| compound | space group | functional | remark | result |
|---|---|---|---|---|
| orthorhombic WTe2 | Pmn2_1, #31 | RPBE | it relaxed far from the starting structure | spin moment per W atom 0.00 μ_B |
| cubic Sn2Ta2O7 | Fd-3m, #227 | r2SCAN0 | - | calculated minimum direct band gap 3.33 eV |